Computed values

Q: What does HISS give for SnCa3 [Pm-3m]?
A: The lowest optical phonon at the zone centre (negative if imaginary) is 96.34 cm⁻¹.

Q: What does HSE06 give for Ca6PtAg [Amm2]?
A: The lowest optical phonon at the zone centre (negative if imaginary) is 53.09 cm⁻¹.

Q: What does PET-OMat-S (machine-learned potential) give for Fe2Y2CSi2 [C2/m] (at 1.5 GPa)?
A: The lowest optical phonon at the zone centre (negative if imaginary) is 154.7 cm⁻¹.

Q: What does LDA give for SrHOI [P6_3mc] (at 6 GPa)?
A: The lowest optical phonon at the zone centre (negative if imaginary) is 38.97 cm⁻¹, the mean electronic relative permittivity is 4.052, the long-wavelength refractive index (mean over directions) is 2.013 and the birefringence (extraordinary less ordinary index) is -0.036.

Task: estimate the PBEsol result for BaS3 [Aea2].
Answer: lowest optical phonon at the zone centre (negative if imaginary) 46.62 cm⁻¹

Task: estimate the r2SCAN result for InYO3 [P6_3/mmc].
Answer: lowest optical phonon at the zone centre (negative if imaginary) -32.27 cm⁻¹

Task: estimate the HSE06 result for Ga2RhMg3 [Immm] (+2% uniaxial strain along [100]) (remark: doubtful: it relaxed to a cell whose proportions differ from the given one's by over 8%).
Answer: lowest optical phonon at the zone centre (negative if imaginary) 73.36 cm⁻¹

Q: What does r2SCAN give for AlBN2 [R3m] (+1% biaxial strain in the (0001) plane)?
A: The lowest optical phonon at the zone centre (negative if imaginary) is 316.5 cm⁻¹.

Task: estimate the r2SCAN result for AlBP2 [Pmn2_1] (+1.5% uniaxial strain along [100]).
Answer: lowest optical phonon at the zone centre (negative if imaginary) 113.1 cm⁻¹, mean lattice thermal conductivity at 300 K 62.34 W/(m K) and mean lattice thermal conductivity at 300 K with a single isotope of each element 63.10 W/(m K)

Task: estimate the PBEsol result for CuCeGe [P6_3/mmc] (+0.8% biaxial strain in the (0001) plane).
Answer: lowest optical phonon at the zone centre (negative if imaginary) 56.99 cm⁻¹

Q: What does PET-OMAD-S (machine-learned potential) give for Rh5Nb [Cmmm] (+1.2% biaxial strain in the (001) plane)?
A: The lowest optical phonon at the zone centre (negative if imaginary) is 133.8 cm⁻¹.

Q: What does PBEsol give for hcp Cd [P63/mmc] (-0.75% uniaxial strain along [11-20])?
A: The lowest optical phonon at the zone centre (negative if imaginary) is 40.36 cm⁻¹, the electron-phonon coupling constant λ is 0.457 and the electrons' mean free path at 300 K is 14.87 nm.
Experimentally, unstrained Cd (P63/mmc) has an electron–phonon coupling constant of 0.42 (by McMillan's formula, from superconducting Tc).

Task: estimate the PBEsol result for CsNO3 [Pmmn] (+2% biaxial strain in the (100) plane).
Answer: lowest optical phonon at the zone centre (negative if imaginary) 41.99 cm⁻¹, mean electronic relative permittivity 2.492 and long-wavelength refractive index (mean over directions) 1.579
As measured, unstrained CsNO3 (hexagonal, P31) has a refractive index of 1.55.

Task: estimate the HSE06+D3(BJ) result for C2HgN2S2 [P2_1/c].
Answer: lowest optical phonon at the zone centre (negative if imaginary) 16.91 cm⁻¹

Q: What does PET-OMat-S (machine-learned potential) give for M'-TaGdO4 (+2% biaxial strain in the (001) plane)?
A: The lowest optical phonon at the zone centre (negative if imaginary) is 83.01 cm⁻¹.

Task: estimate the r2SCAN result for In3MgBa [I-4m2] (+1% biaxial strain in the (001) plane).
Answer: lowest optical phonon at the zone centre (negative if imaginary) 45.36 cm⁻¹

Task: estimate the r2SCAN result for In2NaCl3 [Immm].
Answer: lowest optical phonon at the zone centre (negative if imaginary) -53.55 cm⁻¹, mean electronic relative permittivity 4.508 and long-wavelength refractive index (mean over directions) 2.123

Q: What does HSE06 give for Zr3Pb4O10 [I4/mmm]?
A: The lowest optical phonon at the zone centre (negative if imaginary) is -120.1 cm⁻¹.

Task: estimate the HSE06 result for Cs2K2Mg4SbP3 [I4mm] (on the lattice of Cs2K2Mg4SbAs3).
Answer: lowest optical phonon at the zone centre (negative if imaginary) 43.12 cm⁻¹

Task: estimate the r2SCAN result for TiO2(B) [C2/m] (+0.75% shear strain between [001] and [010]).
Answer: lowest optical phonon at the zone centre (negative if imaginary) 126.2 cm⁻¹, mean electronic relative permittivity 5.533 and long-wavelength refractive index (mean over directions) 2.352
As measured, unstrained TiO2 (phase not stated) has a refractive index of 2.6 (at 1060 nm, 298 K). As measured, unstrained TiO2 (rutile, P42/mnm) has an electronic permittivity of 7.37 (weighted mean over directions).

Task: estimate the LDA result for RbAsS2 [Cc].
Answer: lowest optical phonon at the zone centre (negative if imaginary) 37.92 cm⁻¹

Q: What does PBEsol give for L21 SnCo2Sc (at 20 GPa)?
A: The lowest optical phonon at the zone centre (negative if imaginary) is 228.8 cm⁻¹.

Task: estimate the MACE-MPA-0 (machine-learned potential) result for Au2Pt4CdMg5 [I4/mmm] (at 5 GPa).
Answer: lowest optical phonon at the zone centre (negative if imaginary) 60.44 cm⁻¹

Q: What does r2SCAN give for FrLi3S2 [P-3m1]?
A: The lowest optical phonon at the zone centre (negative if imaginary) is -40.64 cm⁻¹, the mean electronic relative permittivity is 2.780, the long-wavelength refractive index (mean over directions) is 1.667 and the birefringence (extraordinary less ordinary index) is -0.047.

Q: What does PET-MAD-S 1.6 (machine-learned potential) give for ZnFr4Sb2 [R-3m]?
A: The lowest optical phonon at the zone centre (negative if imaginary) is 25.97 cm⁻¹.

Task: estimate the PBEsol result for Ni3ZnAl2 [P4/mmm].
Answer: lowest optical phonon at the zone centre (negative if imaginary) 141.1 cm⁻¹, resistivity from phonons at 300 K (in the basal plane) 6.964 μΩ cm, resistivity from phonons at 300 K (along c) 7.419 μΩ cm, electron-phonon coupling constant λ 0.268 and electrons' mean free path at 300 K 13.94 nm

Q: What does PBEsol give for ordered SrS0.25Se0.75 [Cmmm] (on the lattice of Ba4SSe3)?
A: The lowest optical phonon at the zone centre (negative if imaginary) is 59.56 cm⁻¹, the mean electronic relative permittivity is 4.968 and the long-wavelength refractive index (mean over directions) is 2.229.

Task: estimate the rVV10 result for HfTiS2Se2 [C2/m].
Answer: lowest optical phonon at the zone centre (negative if imaginary) -103.7 cm⁻¹

Q: What does HSE06 give for InAgTiMg [P4mm]?
A: The lowest optical phonon at the zone centre (negative if imaginary) is 82.56 cm⁻¹.

Q: What does r2SCAN give for PtNiV6 [Pm-3]?
A: The lowest optical phonon at the zone centre (negative if imaginary) is 121.8 cm⁻¹.

Task: estimate the PET-OMat-S (machine-learned potential) result for InB4P4Sb [I-4].
Answer: lowest optical phonon at the zone centre (negative if imaginary) 130.1 cm⁻¹, mean lattice thermal conductivity at 300 K 43.26 W/(m K), lattice thermal conductivity across the c axis at 300 K 42.73 W/(m K), lattice thermal conductivity along the c axis at 300 K 44.31 W/(m K) and mean lattice thermal conductivity at 300 K with a single isotope of each element 44.17 W/(m K)

Task: estimate the PET-OMat-S (machine-learned potential) result for NiRuGe2 [Fm-3m].
Answer: lowest optical phonon at the zone centre (negative if imaginary) 106.7 cm⁻¹